Computed values

Calculations on the reaction CH2CHCH* → CHCHCH* + H* on Mo(110) with r²SCAN+rVV10//rev-vdW-DF2 (remark: not checked against measurements) yield a ΔE_rxn (species adsorbed separately) of -0.51 eV.

Calculations on the surface reaction SiH₂I₂_ads → SiHI₂_ads + H_ads on CoSi₂(110), Co/Si termination with RPBE//rev-vdW-DF2 (remark: not checked against measurements) yield a ΔE_rxn (species adsorbed separately) of -0.73 eV.

Calculations on the reaction Hf(N(CH3)2)2* → Hf(CH3NCH2)(N(CH3)2)* + H* on Si-terminated HfSi(210) (axes b < c < a) with optB88-vdW//rev-vdW-DF2 (remark: this method puts whole depositions too far uphill) yield a ΔE_rxn (species adsorbed separately) of 0.06 eV.

With ωB97M-V//r²SCAN+rVV10, we obtain for the etch step (*Si)2(*SiH)GeH + H2O2(g) → (*Si)2GeH(OH) + *SiH(OH) (H2O2 breaking the Ge-Si dimer bond) on Si₀.₅Ge₀.₅(100) (2×1) reconstruction with one H on each atom of the dimers (at a site where one Ge atom starts bonded to H at 1.54, Si at 2.40, Si at 2.41, Si at 2.44 Å, 1.22 nm² cell) (remark: not checked against measurements; one random arrangement of the alloy) an E(product) − E(separated reactants) of -4.69 eV.